Simulation summary

1. monoclinic HfO2 (P21/c), Sr on Hf's site next to W on Hf's site, charge +1, spin 1/2, about C1 symmetry, nucleus: Sr with 7 O at 2.33 to 2.47 Å, part of the defect, 2.37 Å from the atom with the most spin: PBEsol on HSE06 geometries (remark: this charge is never the stable one) ⁸⁷Sr QCC (eQV_zz/h) -66.1 MHz, local spin population from Voronoi analysis 0.018 electrons
2. HfO₄Zr (#7), Sr at the Hf position adjacent to Sr at the Hf position, polar orthorhombic phase, Hf and Zr in alternate (001) planes, charge -1, spin 1/2, about C1 symmetry, nucleus: Sr with 8 O at 2.34 to 3.08 Å, part of the defect, 3.51 Å from the atom with the most spin: PBEsol on HSE06 geometries (remark: this charge is never the stable one) ⁸⁷Sr QCC (eQV_zz/h) 77.2 MHz, local spin population from Voronoi analysis 0.000 electrons
3. tetragonal SrTiO3 (I4/mcm), Zn on Ti's site, charge -1, spin 1/2, about C1 symmetry, nucleus: Sr with 12 O at 2.51 to 2.97 Å, 2.51 Å from the atom with the most spin: PBEsol on HSE06 geometries (remark: this charge is never the stable one; some of the distortion may be the host's own) ⁸⁷Sr QCC (eQV_zz/h) -23.7 MHz, local spin population from Voronoi analysis -0.002 electrons